crystal & symmetry & system & method & result \\
\hline
ordered Ge$_{0.25}$Si$_{0.75}$ & R3m, #160 & +2.4% biaxial strain parallel to (0001), zero out-of-plane strain & PBE0 & calculated lowest direct bandgap 1.939 eV \\
TiNbO4 & Cmmm & - & DFT (PBEsol) & cell parameter a 6.621 angstrom; lattice parameter b 6.759 angstrom; c-axis lattice parameter 2.952 angstrom; volumetric mass density 5.148 g cm⁻³; average nearest-neighbour interatomic distance 1.980 angstrom \\